Simulation summary

At the r²SCAN+rVV10 with HSE06 band edges level, InP (110) (F-43m) grown on HfO2 (100) (P42/nmc) shows a valence band offset of InP with respect to HfO2 of 3.07 eV and a conduction band offset of InP with respect to HfO2 of -1.85 eV.